triclinic In<sub>2</sub>CrF<sub>5</sub> in P-1 by r2SCAN+U+rVV10 -> highest lattice vibrational frequency 576 cm⁻¹, frequency of the uppermost LO branch as q → 0 575 cm⁻¹, mean vibrational frequency 228 cm⁻¹, Debye temperature from the first moment of the phonon density of states 437 K, width of the largest phonon bandgap 8 cm⁻¹, zero-point energy (ZPE) 42.4 meV/atom
rhombohedral LaMoN<sub>3</sub> in R3c, at 300 kelvin by r2SCAN meta-GGA -> third-order anharmonic force in classically sampled thermal configurations as a percent of the harmonic force 14, percentage contribution of four-phonon processes to the scattering of heat-carrying phonons 5, percentage of lattice thermal conductivity from wave-like tunnelling 9
trigonal RhSeF in P3m1 by r2SCAN+rVV10 -> one-dimensional rms displacement of Rh atoms at 0 K 0.035 Å, one-dimensional rms displacement of Se atoms at 0 K 0.038 Å, one-dimensional rms displacement of F atoms at 0 K 0.064 Å
Cs2GeS4 in C2/m by r2SCAN and r2SCAN+rVV10 -> high-frequency dielectric constant ε<sub>∞</sub> 3.68, ionic dielectric constant 2.61, optical refractive index 1.92, birefringence 0.175, sub-bandgap reflectance 0.099, α<sub>e</sub> 25.0 Å³ per formula unit
hexagonal TmPdSn in P-62m by r2SCAN meta-GGA -> vibrational contribution to the free energy at 50 K 20 meV/atom, vibrational contribution to the free energy at 100 K 14 meV/atom, vibrational contribution to the free energy at 200 K -13 meV/atom, vibrational contribution to the free energy at 298 K -51 meV/atom, vibrational contribution to the free energy at 600 K -213 meV/atom, vibrational contribution to the free energy at 1000 K -487 meV/atom
tetragonal Cs<sub>2</sub>SeBr<sub>4</sub>Cl<sub>2</sub> in I4/mmm, at 300 kelvin by r2SCAN+rVV10 -> third-order anharmonic force in classically sampled thermal configurations as a percent of the harmonic force 22, percentage contribution of four-phonon processes to the scattering of heat-carrying phonons 21, percentage of lattice thermal conductivity from wave-like tunnelling 14
monoclinic Ba<sub>2</sub>YCu<sub>5</sub>S<sub>6</sub> in C2/m, hole transport by HSE06 + SOC -> maximum power factor per unit relaxation time (PF/τ) for Seebeck magnitudes ≥ 100 μV/K at room temperature 5.8 ×10¹⁰ W/(m K² s)
BaAs2P in C2/m by r2SCAN+rVV10 -> vibrational contribution to the free energy at 50 K 30 meV/atom, vibrational contribution to the free energy at 100 K 25 meV/atom, vibrational contribution to the free energy at 200 K 3 meV/atom, vibrational contribution to the free energy at 298 K -30 meV/atom, vibrational contribution to the free energy at 600 K -173 meV/atom, vibrational contribution to the free energy at 1000 K -422 meV/atom